{"compound": "(101̄0) face of beta-Si₃N₄ bearing 4.5 NH₂ and 4.5 NH species per square nanometre", "system": "Cl atom (in Cl3Hf; bonded to Hf; accepting an H bond from N; one of 2 alike) of the adsorbed product of the step N-H* + HfCl4 → N-HfCl3* + HCl, surface concentration Γ = 0.76 nm⁻²", "method": "HSE06 ΔSCF on r2SCAN+rVV10 geometries", "remark": "its lab check passed, but had no case like this; the product may have lower forms", "core-level Cl 2p3/2 binding energy (from the vacuum level of the adsorbate-free surface, calibrated to one measured line) [eV]": 202.99}
{"compound": "clean (0001) face of Al₂O₃ in the alpha phase", "system": "Cl atom (bonded to Al of the surface) of the adsorbed product of the step HfCl4 → HfCl3* + Cl*, surface concentration Γ = 0.73 nm⁻²", "method": "HSE06 ΔSCF on r2SCAN+rVV10 geometries", "remark": "its lab check passed, but had no case like this; the product may have lower forms", "core-level Cl 2p3/2 binding energy (from the vacuum level of the adsorbate-free surface, calibrated to one measured line) [eV]": 202.63}
{"compound": "hydroxylated monoclinic HfO2(-111), with 2.3 terminal OH and 2.3 bridging OH per nm²", "system": "Cl atom (in Cl4Mo; bonded to Mo) of the adsorbed product of the step O-H* + MoCl5 → O-MoCl4* + HCl, coverage 0.76 per nm²", "method": "HSE06 ΔSCF on r2SCAN+rVV10 geometries", "remark": "its lab check passed, but had no case like this; the product may have lower forms", "core-level Cl 2p3/2 binding energy (from the vacuum level of the adsorbate-free surface, calibrated to one measured line) [eV]": 203.34}
{"compound": "clean (001)-oriented C54 TiSi₂ surface", "system": "Cl atom (bonded to Ti of the surface) of reacted MoO2Cl2 (split into ClMoO2 (on Si and Ti) and Cl (on Ti)), surface concentration Γ = 0.64 nm⁻²", "method": "PBEsol ΔSCF on r2SCAN+rVV10 geometries", "remark": "its lab check passed, but had no case like this; the thin slab distorts; the surface is metastable, as it has a lower form; other products may be lower", "core-level Cl 2p3/2 binding energy (from the Fermi level, calibrated to one measured line) [eV]": 198.13}
{"compound": "clean Ir(111)", "system": "Cl atom (bonded to 3 Ir of the surface) of reacted GeCl4 (split into Cl3Ge (on Ir) and Cl (on Ir)), surface concentration Γ = 0.98 nm⁻²", "method": "r2SCAN ΔSCF on r2SCAN+rVV10 geometries", "remark": "its lab check passed, but had no case like this; other products may be lower", "core-level Cl 2p3/2 binding energy (from the Fermi level, calibrated to one measured line) [eV]": 198.76}
{"compound": "clean surface of InGaZnO₄ in the amorphous phase", "system": "Cl atom (bonded to Ta, and to Zn of the surface) of intact adsorbed TaCl5, surface concentration Γ = 0.86 nm⁻²", "method": "HSE06 ΔSCF on r2SCAN+rVV10 geometries", "remark": "its lab check passed, but had no case like this; one small patch, and a learned potential made the glass; partly dissociated, with a bond stretched by over 18%; a bond of the surface opens", "core-level Cl 2p3/2 binding energy (from the vacuum level of the adsorbate-free surface, calibrated to one measured line) [eV]": 205.08}
{"compound": "amorphous SiO2 with 4.1 Si-CH3 per nm²", "system": "Cl atom (bonded to Hf; Cl-Hf 2.40 Å; one of 2 alike) of intact adsorbed HfCl4, coverage 0.69 per nm²", "method": "r2SCAN ΔSCF on r2SCAN+rVV10 geometries", "remark": "its lab check passed, but had no case like this; one small patch, and a learned potential made the glass; at best metastable, as a reacted form is lower", "core-level Cl 2p3/2 binding energy (from the vacuum level of the adsorbate-free surface, calibrated to one measured line) [eV]": 203.19}
{"compound": "amorphous InGaZnO₄ capped with amorphous SiO₂", "system": "added Cl atom (bonded to 1 Si at 2.14 Å and 1 Ga at 2.57 Å with an angle of 112°; 0.6 Å into the amorphous InGaZnO4 from the interface) at an O vacancy with added Cl (charge +1; 0.6 Å into the amorphous InGaZnO4 from the interface) in a stack", "method": "r2SCAN ΔSCF on HSE06 geometries", "remark": "atoms' shifts narrowly missed their lab check; one small model of the interface; includes a wider rearrangement of the stack", "core-level Cl 2p3/2 binding energy (from the valence band maximum of amorphous InGaZnO4, calibrated to one measured line) [eV]": 198.02}
{"compound": "bare CoSi2(111), ending in a Si-Co-Si trilayer", "system": "Cl atom (in Cl3Ta; bonded to Ta, and to Si of the surface) of reacted TaCl5 (split into Cl3Ta (on Co and Si), Cl (on Si) and Cl (on Co and Si)), coverage 0.91 per nm²", "method": "PBEsol ΔSCF on r2SCAN+rVV10 geometries", "remark": "its lab check passed, but had no case like this; other products may be lower", "core-level Cl 2p3/2 binding energy (from the Fermi level, calibrated to one measured line) [eV]": 198.68}
{"compound": "(0001) face of AlN with three quarters of its outermost aluminum atoms bound to NH₂ and the remainder to NH₃", "system": "Cl atom (bonded to Al of the surface; accepting 4 H bonds from N) of reacted Si2Cl6 (split into Cl5H2NSi2 (with NH2 from the slab, with no bond to the surface) and Cl (on Al)), surface concentration Γ = 1.00 nm⁻²", "method": "PBEsol ΔSCF on r2SCAN+rVV10 geometries", "remark": "its lab check passed, but had no case like this; the slab has an unscreened polarization field; the slab's own field lowers the top's lines by roughly 0.55 eV against the substrate's; other products may be lower", "core-level Cl 2p3/2 binding energy (from the vacuum level of the adsorbate-free surface, calibrated to one measured line) [eV]": 202.97}
{"compound": "Ru(0001), with a quarter layer of O in hcp hollows (2×2)", "system": "Cl atom (bonded to 3 Ru of the surface) of reacted SiH2Cl2 (split into ClHSi (on O and Ru), H (on Ru) and Cl (on Ru)), coverage 0.99 per nm²", "method": "PBEsol ΔSCF on r2SCAN+rVV10 geometries", "remark": "its lab check passed, but had no case like this; other products may be lower", "core-level Cl 2p3/2 binding energy (from the Fermi level, calibrated to one measured line) [eV]": 198.68}
{"compound": "clean Cu(111)", "system": "Cl atom (bonded to 3 Cu of the surface) of reacted SiCl2 (split into ClSi (on Cu) and Cl (on Cu)), surface concentration Γ = 1.14 nm⁻²", "method": "PBEsol ΔSCF on r2SCAN+rVV10 geometries", "remark": "its lab check passed, but had no case like this; other products may be lower", "core-level Cl 2p3/2 binding energy (from the Fermi level, calibrated to one measured line) [eV]": 198.41}
{"compound": "bare Mo(110)", "system": "Cl atom (in Cl3Mo; bonded to Mo, and to 3 Mo of the surface) of the adsorbed product of the step MoCl4* → MoCl3* + Cl* (earlier: MoCl5 dissociates at its bond to Cl), coverage 0.89 per nm²", "method": "RPBE ΔSCF on r2SCAN+rVV10 geometries", "remark": "its lab check passed, but had no case like this; the product may have lower forms", "core-level Cl 2p3/2 binding energy (from the Fermi level, calibrated to one measured line) [eV]": 199.57}
{"compound": "Si(100)-(2×1), with one H on each dimer atom", "system": "Cl atom (bonded to Nb; Cl-Nb 2.26 Å) of intact adsorbed NbCl5, coverage 0.85 per nm²", "method": "r2SCAN ΔSCF on r2SCAN+rVV10 geometries", "remark": "its lab check passed, but had no case like this; less sure, as electrons probably drifted into a level that the hole pulls down", "core-level Cl 2p3/2 binding energy (from the vacuum level of the adsorbate-free surface, calibrated to one measured line) [eV]": 204.41}
{"compound": "bare RuAl(110) surface", "system": "Cl atom (bonded to Zr, and to Ru of the surface; one of 4 alike) of intact adsorbed ZrCl4, surface concentration Γ = 1.00 nm⁻²", "method": "PBEsol ΔSCF on r2SCAN+rVV10 geometries", "remark": "its lab check passed, but had no case like this", "core-level Cl 2p3/2 binding energy (from the Fermi level, calibrated to one measured line) [eV]": 198.60}
{"compound": "bare TiN(100) surface", "system": "Cl atom (in Cl2Hf; bonded to Hf, and to Ti of the surface; one of 2 alike) of the adsorbed product of the step HfCl3* → HfCl2* + Cl* (earlier: HfCl4 dissociates at its bond to Cl), surface concentration Γ = 0.86 nm⁻²", "method": "RPBE ΔSCF on r2SCAN+rVV10 geometries", "remark": "its lab check passed, but had no case like this; the product may have lower forms", "core-level Cl 2p3/2 binding energy (from the Fermi level, calibrated to one measured line) [eV]": 199.59}
{"compound": "bare wurtzite ZnO(10-10)", "system": "Cl atom (bonded to 2 Zn of the surface; one of 2 alike) of the adsorbed product of the step HfCl3* → HfCl2* + Cl* (earlier: HfCl4 dissociates at its bond to Cl), coverage 0.75 per nm²", "method": "HSE06 ΔSCF on r2SCAN+rVV10 geometries", "remark": "its lab check passed, but had no case like this; the product may have lower forms", "core-level Cl 2p3/2 binding energy (from the vacuum level of the adsorbate-free surface, calibrated to one measured line) [eV]": 204.21}
{"compound": "hydroxylated m-ZrO₂(1̄11) at a bridging OH coverage of 4.5 nm⁻²", "system": "Cl atom (in Cl3Hf; bonded to Hf) of the adsorbed product of the step O-H* + HfCl4 → O-HfCl3* + HCl, surface concentration Γ = 0.75 nm⁻²", "method": "PBEsol ΔSCF on r2SCAN+rVV10 geometries", "remark": "its lab check passed, but had no case like this; the product may have lower forms", "core-level Cl 2p3/2 binding energy (from the vacuum level of the adsorbate-free surface, calibrated to one measured line) [eV]": 203.22}
{"compound": "Si₀.₅Ge₀.₅(100)-(2×1) with the dangling bond of every dimer atom saturated by one H", "system": "Cl atom (bonded to Si of the surface) of reacted ClF3 (split into Cl (on Si) and 3 × F (on Si)), surface concentration Γ = 0.82 nm⁻²", "method": "PBEsol ΔSCF on r2SCAN+rVV10 geometries", "remark": "one random arrangement of the alloy; other products may be lower", "core-level Cl 2p3/2 binding energy (from the vacuum level of the adsorbate-free surface, calibrated to one measured line) [eV]": 203.73}
{"compound": "bare NiSi(010), in the setting Pnma, whose b is the shortest axis", "system": "Cl atom (in Cl2Sn; bonded to Sn, and to 2 Ni of the surface) of reacted SnCl4 (split into Cl2Sn (on Ni and Si) and 2 × Cl (on Si)), coverage 0.89 per nm²", "method": "r2SCAN ΔSCF on r2SCAN+rVV10 geometries", "remark": "its lab check passed, but had no case like this; the thin slab distorts; the surface is metastable, as it has a lower form; other products may be lower", "core-level Cl 2p3/2 binding energy (from the Fermi level, calibrated to one measured line) [eV]": 198.20}
{"compound": "surface-hydroxylated anatase TiO₂(001) (4.7 OH_t/nm²)", "system": "Cl atom (in ClMoO2; bonded to Mo) of the adsorbed product of the step O-H* + MoO2Cl2 → O-MoO2Cl* + HCl, surface concentration Γ = 0.78 nm⁻²", "method": "HSE06 ΔSCF on r2SCAN+rVV10 geometries", "remark": "its lab check passed, but had no case like this; the real surface's full reconstruction is left out; the product may have lower forms", "core-level Cl 2p3/2 binding energy (from the vacuum level of the adsorbate-free surface, calibrated to one measured line) [eV]": 204.82}